First-principles data

Crystal & Space group & Functional & Remark & net magnetic moment μ [μB/atom] \\
\hline
InOTi₃ & Cmcm, #63 & r2SCAN & - & 0.00 \\
Nb4NiGa & P4/mcc & r2SCAN & - & 0.00 \\
Hf₅Sn₂ & Ibam, #72 & r2SCAN+rVV10 & - & 0.00 \\
Ga₄O₉V₂ & C2/c, #15 & r2SCAN+U & the magnetic order is undecided & 0.27 \\
BiCuS & Pnma & r2SCAN+rVV10 & - & 0.00 \\
CaGeSr & Pnma, #62 & r2SCAN & - & 0.00 \\
monoclinic ErLiO₂ & - & r2SCAN & 4f moments left out & 0.00 \\
INdPt & P-3m1, #164 & r2SCAN+rVV10 & 4f moments left out & 0.00 \\
AgAlPd₂ & P4/mmm, #123 & r2SCAN & - & 0.00 \\
FeO₆SbZr & P312, #149 & r2SCAN+U & - & 0.00 \\
NaSbTe₂ & R-3m, #166 & r2SCAN+rVV10 & - & 0.00 \\
GeO₅Pb₃ & P2₁, #4 & r2SCAN+rVV10 & - & 0.00 \\
Pr4CoNi & Pmc21 & r2SCAN & 4f moments left out & 0.00 \\
CdGaPS & P3m1, #156 & r2SCAN & - & 0.00 \\
Ca₂PbPd₂ & Immm, #71 & r2SCAN & - & 0.00 \\
Co₂Ge₃Sc₃ & Cmcm, #63 & r2SCAN+rVV10 & - & 0.00 \\
beta-NOTa & P2₁/c, #14 & r2SCAN & - & 0.00 \\
Ca₄N₄Ti & P-1, #2 & HSE06 & - & 0.00 \\
GeSiTe₃ & P-31m, #162 & r2SCAN & - & 0.00 \\
double perovskite O₆Sr₂TaY & - & r2SCAN & - & 0.00 \\
wurtz-stannite CdGeLi₂O₄ & - & r2SCANh & - & 0.00 \\
BaCu₂S₂ & I4₁/amd, #141 & r2SCAN & - & 0.00 \\
N₂OZr₆ & P4₂/mnm, #136 & r2SCAN & - & 0.00 \\
Ca₅SbSi₂ & I4/mcm, #140 & PBEsol & - & 0.00 \\